According to LAK on r²SCAN geometries, a Zn atom (bonded to 4 O at 1.88 to 2.08 Å) in amorphous indium gallium zinc oxide with an atomic ratio of In:Ga:Zn = 5:1:6 (sample 5, generated by quenching, no defect introduced) (remark: such values missed their lab check; a learned potential made the glass) has a zinc-67 quadrupolar coupling C_Q of -21.8 MHz.

According to HSE06 on r²SCAN geometries, a Zn atom (bonded to 5 O; 3.52 Å from the defect) at an O vacancy holding one H (charge -1; as H on metal; the missing O was bonded to 1 Ga and 2 Zn; nearest metals Zn at 1.2 Å, Zn at 1.8 Å, Ga at 1.9 Å, Zn at 3.3 Å and Ga at 3.8 Å) in amorphous InGaZnO₄ with a low mass density of 5.53 g cm⁻³ (remark: such values missed their lab check; a learned potential made the glass; it may ionize in a larger cell; metals trap two of the electrons, and in HSE06 such forms are almost never as stable as charge +1) has a zinc-67 quadrupolar coupling C_Q of 8.5 MHz.

At the r2SCAN level, a Zn atom (bonded to 4 O; 3.74 Å from the defect) at an O vacancy (charge +2; the missing O was bonded to 2 Ga and 1 Zn; nearest metals Ga at 1.8 Å, Zn at 2.4 Å, Ga at 2.5 Å, Ga at 3.2 Å and Ga at 3.5 Å) in gallium zinc oxide (amorphous, 5 Ga per 1 Zn) (remark: such values missed their lab check; a learned potential made the glass) shows a zinc-67 quadrupolar coupling C_Q of 14.8 MHz and an electric field gradient asymmetry parameter of 0.44.

At the HSE06 on r²SCAN geometries level, a Zn atom (bonded to 4 O; 3.01 Å from the defect) at an O vacancy holding one H (charge -1; as H on metal; the missing O was bonded to 5 Zn; nearest metals Zn at 2.0 Å, Zn at 2.0 Å, Zn at 2.2 Å, Zn at 2.4 Å and Zn at 2.5 Å) in gallium zinc oxide (amorphous, 1 Ga per 5 Zn) (remark: such values missed their lab check; a learned potential made the glass; it may ionize in a larger cell; metals trap two of the electrons, and in HSE06 such forms are almost never as stable as charge +1) shows a zinc-67 quadrupolar coupling C_Q of 32.9 MHz.